Simulation summary

compound, space group, system, functional, remark, result
Si, -, "Au-H pair (Au(Si)–H(i)), spin state with total moment 1 μB for defect charge +1 and 2 μB for defect charge 0", DD-r2SCAN, "the spin is unsure; such barriers missed their lab check, and real ones can be far lower", "Marcus barrier for conduction-band electron capture by the +1 charge state 2.37 eV; Marcus hole-capture barrier, q = 0 0.04 eV"
monoclinic HfO2, "P21/c, No. 14", "Ru-for-Hf substitution (Ru(Hf)), spin state with total moment 2 μB for defect charge 0 and 1 μB for defect charge -1", DFT (r2SCAN), "the host also self-traps holes; such barriers missed their lab check, and real ones can be far lower", "Marcus hole-capture barrier, q = -1 0.68 eV"